DFT results

## Al2As3In3Sb2 (R3m), biaxial ε_∥ = -1.5%, (10-10) plane
MACE-MPA-0 (machine-learned potential) results
remark: without LO-TO splitting
highest phonon wavenumber at q = 0 (without LO–TO splitting): 332 1/cm

## Ag2O6TeZr (R3)
PBEsol results
CBM effective mass: 0.35 m_0

## AsCuS (P-3m1)
PET-OMat-S (machine-learned potential) results
G_VRH: 24.15 GPa
E_VRH: 64.84 GPa
C11: 101.9 GPa
C12: 58.12 GPa
C13: 38.27 GPa
C33: 146.9 GPa

## HgAlSI (P3m1)
PBEsol results
remark: doubtful
static refractive index n(0) averaged over directions: 2.464

## Al3Cu2Tb (P6/mmm)
PBEsol results
heat of formation: -0.43 eV/atom

## GeLiNiSc (F-43m), with the lattice vectors of LiScNiSi
mBEEF results
maximum local spin moment: 0.000 μ_B

## BaAuIn2Ge (I4mm)
SevenNet-0 (machine-learned potential) results
lowest zone-center optical phonon frequency (negative if imaginary): 32.17 1/cm

## CuMoPt2 (Pmmm)
PET-OMat-S (machine-learned potential) results
remark: without LO-TO splitting
highest phonon wavenumber at q = 0 (without LO–TO splitting): 208 1/cm

## C2Hf6O (P-31m)
HSE06 results
mean atomic volume: 15.9 Å³/atom

## B2IrRhSr (I-4m2)
vdW-DF3-opt2 results
mean atomic volume: 15.9 Å³/atom

## Bi2Sn2Te5 (P-3m1)
LDA results
heat of formation: -0.22 eV/atom

## CuTi3 (Pm-3n)
r²SCAN+SOC results
heat of formation: -0.06 eV/atom

## C4Hf3NbTa4 (P1)
SevenNet-l3i5 (machine-learned potential) results
bulk modulus: 203 GPa

## ordered AlP0.5Sb0.5 (Pmc21), -1.2% uniaxial strain parallel to [001]
r²SCAN results
mean atomic volume: 24.5 Å³/atom

## F6HfSr (Fm-3m)
mBEEF results
CBM effective mass: 0.68 m_0

## C2InSc4Si (P-6m2)
r²SCAN results
mean atomic volume: 17.5 Å³/atom

## BrCa2I5K2 (Amm2)
mBEEF results
heat of formation: -1.95 eV/atom

## Sb3SiZr2 (P-4m2)
SevenNet-l3i5 (machine-learned potential) results
lowest zone-center optical phonon frequency (negative if imaginary): 50.35 1/cm

## TaNb2Mo5 (I4/mmm)
LDA results
mean atomic volume: 15.7 Å³/atom

## calcium dibromide (R-3m), with the lattice vectors of CaCl2
PBEsol+D3(BJ) results
calculated direct gap E_g,dir: 4.203 eV

## LaS2Te2Tl2Y (P2/m)
r²SCAN results
mean clamped-ion dielectric constant: 7.550
static refractive index n(0) averaged over directions: 2.748

## tetragonal CuO2Sr, biaxial ε_∥ = +1.6%, (001) plane
optPBE-vdW results
mean atomic volume: 14.0 Å³/atom

## Ni4ReSc (F-43m)
r²SCAN results
DOS within ~0.2 eV of E_F: 0.870 states/eV per atom
spin polarisation of the electronic states near the Fermi level: -65.78 %
maximum local spin moment: 1.588 μ_B

## ordered Mg0.6Zn0.4O (R-3m)
PET-OMAD-S (machine-learned potential) results
G_VRH: 94.30 GPa
E_VRH: 239.6 GPa
C11: 326.8 GPa
C12: 106.0 GPa
C13: 92.00 GPa
C33: 333.2 GPa

## metallic silver, +1% uniaxial strain parallel to [110]
r²SCAN results
λ_e-ph: 0.144
electron MFP at room temperature: 48.73 nm
measured: unstrained Ag (Fm-3m): electron–phonon coupling constant = 0.1 (point-contact (transport-like) lambda, free-electron model, point-contact spectroscopy)

## ordered Ba0.5Ca0.5 (Cmmm), with the lattice vectors of BaSr
HSE06 results
remark: without LO-TO splitting
highest phonon wavenumber at q = 0 (without LO–TO splitting): 91 1/cm

## La2Au3Zn (Pmm2)
PBEsol results
mean atomic volume: 22.9 Å³/atom

## OSnTi2 (Cmmm)
MACE-MPA-0 (machine-learned potential) results
remark: without LO-TO splitting
highest phonon wavenumber at q = 0 (without LO–TO splitting): 456 1/cm

## BiErPt (F-43m)
PBEsol+SOC results
DOS within ~0.2 eV of E_F: 2.476 states/eV per atom
maximum local spin moment: 2.454 μ_B
maximum absolute local orbital moment: 3.313 μ_B

## Ca3ZnN2O (P4/mmm)
LDA results
lowest zone-center optical phonon frequency (negative if imaginary): 135.9 1/cm

## Mn2Fe (C2/c)
r²SCAN results
bulk modulus: 315 GPa

## BaSe6W2 (C2/m)
HSE06 results
calculated direct gap E_g,dir: 1.038 eV